Computed values

Task: estimate the r²SCAN on r²SCAN+rVV10 geometries result for a C atom (in C10H10O3Sc; bonded to H, 2 C and Sc; C-C 1.47 to 1.52 Å, C-Sc 2.31 Å) of the adsorbed product of the step O-Sc(C5H5)2* + O3 → O-Sc(C5H5)(C5H5O3)* (earlier: ScCp3 binds at O-H and loses Cp as CpH) on (101) surface of α-cristobalite SiO2 with a single-silanol density of 4.9 nm⁻² (coverage 0.61 per nm²) (remark: the product may have lower forms).
Answer: atoms-in-molecules (AIM) charge on C in the ground state -0.31 e, final-state Bader charge of C, including the core-hole charge -1.15 e and change in adsorbate Bader electron population from the ground state to the core-hole state (overestimates electron transfer) 0.11